Formula  Case  Theory  Nearest nonbonded approach of adsorbate S to surface H [angstrom]  Largest change in d(S–H) from the free to the adsorbed molecule [angstrom]
H2S adsorbed on Si(111), with one CH3 on each top Si atom  coverage 0.87 per nm², intact  r²SCAN+rVV10  3.02  0.002